compound & symmetry & system & theory & angle between the c axis and the displacement of the defect P atom [°] \\
\hline
wurtzite GaN & P63mc & P on N's site next to P on N's site, charge 0, Cs symmetry, local vibrational mode: the highest of 4, mainly a stretch of Ga-P, in a phonon gap & DFT-r2SCAN & 63 \\